{"formula": "the gas-phase reaction InCl3(PMe3) → InCl3 + PMe3", "xc": "PBE0-D3(BJ)", "initial-state In-P bond length for the ligand that is lost [angstrom]": 2.584, "total Wiberg-Mayer bond order to the leaving ligand": 0.61, "relaxed force constant (1/compliance constant) of the scissile bond [N/m]": 100, "Bader charge of the leaving ligand in the reactant [e]": 0.33, "vertical bond dissociation energy, electronic energy only [kJ/mol]": 201}